{"formula": "TiMnGaC", "sg": "P-6m2", "case": "Si substituting for C, 1 in 8", "xc": "r2SCAN", "lattice constant a [Å]": 3.076, "mean dopant–neighbour distance over the 6 closest atoms [Å]": 2.344}
{"formula": "SiO2", "sg": "C2/c", "case": "substitutional rhenium on the silicon site (site 1 of 2), 1/18 substitution", "xc": "HSE06", "lattice constant a [Å]": 14.07, "b-axis lattice constant [Å]": 5.040, "c lattice constant [Å]": 8.770, "mean dopant–neighbour distance over the 4 closest atoms [Å]": 1.872, "volumetric strain based on volume per atom [%]": 1.706}
{"formula": "La5Zn3", "sg": "P4/mmm", "case": "substitutional gallium on the zinc site (site 1 of 2), 1/12 substitution", "xc": "r2SCAN", "lattice constant a [Å]": 3.842, "c lattice constant [Å]": 15.62, "mean dopant–neighbour distance over the 8 closest atoms [Å]": 3.217, "volumetric strain based on volume per atom [%]": -0.103}
{"formula": "PtTe", "sg": "R-3m", "case": "substitutional arsenic on the tellurium site, 1/14 substitution", "xc": "r2SCAN+D3(BJ)", "lattice constant a [Å]": 3.943, "c lattice constant [Å]": 20.08, "mean dopant–neighbour distance over the 3 closest atoms [Å]": 2.432, "volumetric strain based on volume per atom [%]": -1.200}